Calculated properties

amorphous InGaZnO4, O atom (bonded to 1 Ga and 2 Zn; to 2 Ga and 2 Zn without the defect; 3.12 Å from the defect) at an O vacancy (charge 0; the missing O was bonded to 1 In, 1 Ga and 2 Zn; nearest metals Ga at 1.8 Å, In at 2.3 Å, Zn at 2.5 Å, Zn at 2.5 Å and Zn at 3.2 Å)
functional: HSE06 on r2SCAN geometries
remark: such values missed their lab check; a learned potential made the glass
nuclear quadrupole coupling constant C_Q of ¹⁷O: -4.10 MHz